First-principles data

r²SCAN+rVV10 run on Tl3Pb2UTe6 in C2/m finished: nearest neighbours (U–Te) = 3.00 Å, nearest neighbours (Pb–Te) = 3.23 Å, nearest neighbours (Tl–Te) = 3.36 Å
r²SCAN+rVV10 shifted to the HSE06 gap run on PbBiS₂F in #129 finished: refractive index at 589 nm (across c) = 5.11, refractive index at 589 nm (along c) = 3.34
DFT (r2SCAN) run on Ba₂Pt₆GaAl in #166 finished: field gradient Vzz (Ba) = -6.64 ×10²¹ V/m², field gradient's asymmetry (Ba) = 0.00, quadrupole coupling size (Ba) = 37.9 MHz, highest NQR line (Ba) = 19.0 MHz, field gradient Vzz (Ga) = 14.4 ×10²¹ V/m², field gradient's asymmetry (Ga) = 0.00
DFT (r2SCAN) run on Nb₂Pd₃ in #139 finished: wavelength (dip in reflectance) = 400 nm, reflectance (dip in reflectance) = 51 %
DFT (r2SCAN) run on V6GeSi in Pm-3 finished: unscreened plasma energy of free electrons = 3.43 eV, sunlight absorbed by an opaque piece = 38 %, daylight through a 10 nm film = 15 %, mean interband ε2 from 800 to 2500 nm = 45
r²SCAN shifted to the HSE06 gap run on EuIrAgH₆ in #216 finished: direct absorption at 589 nm = 14 per μm, efficiency of an ideal solar cell 0.5 μm thick by direct absorption = 28.2 %
r²SCAN+rVV10 run on KAg₂IBr₈ in #2 finished: mean Bader basin volume (K) = 21.1 Å³, mean Bader basin volume (Ag) = 19.4 Å³, mean Bader basin volume (I) = 30.0 Å³, mean Bader basin volume (Br) = 35.7 Å³
DFT (r2SCAN) run on WFeSn in #216 finished: distance to the next valence band = 0.00 eV
r²SCAN+U run on MgFeTiO₄ in #76 finished: magnetisation = 0.61 T
DFT (r2SCAN) run on Y2CuP2O in C2/m finished: field gradient Vzz (Cu) = 3.56 ×10²¹ V/m², field gradient's asymmetry (Cu) = 0.61, quadrupole coupling size (Cu) = 19.0 MHz, highest NQR line (Cu) = 10.0 MHz, field gradient Vzz (O) = 0.69 ×10²¹ V/m², field gradient's asymmetry (O) = 0.60
DFT (r2SCAN) run on Pd2TiSi in Cmcm finished: plasma frequency = 3.48 eV, rms Fermi velocity = 2.98 ×10⁵ m/s, resistivity times mean free path = 13.3 ×10⁻¹⁶ Ω m², lowest plasma frequency = 2.80 eV, highest plasma frequency = 3.80 eV, resistivity times mean free path along best axis = 11.8 ×10⁻¹⁶ Ω m²
DFT (r2SCAN) run on FeNiCu₂ in #25 finished: formation energy = 0.04 eV per atom
DFT (r2SCAN) run on LaPd2AlSn in P4/nmm finished: nearest neighbours (Pd–Al) = 2.47 Å, nearest neighbours (Pd–Sn) = 2.74 Å, nearest neighbours (La–Pd) = 3.34 Å
DFT (r2SCAN) run on Ta₅Ru in #12 finished: field gradient Vzz (Ru) = 7.78 ×10²¹ V/m², field gradient's asymmetry (Ru) = 0.49, quadrupole coupling size (Ru) = 86.5 MHz, highest NQR line (Ru) = 24.9 MHz
r²SCAN+rVV10 run on Ba2AuP in Fm-3m finished: distance to the next valence band = 0.62 eV
DFT (r2SCAN) run on Hf₃Fe₂Au in #123 finished: volume = 17.1 Å³ per atom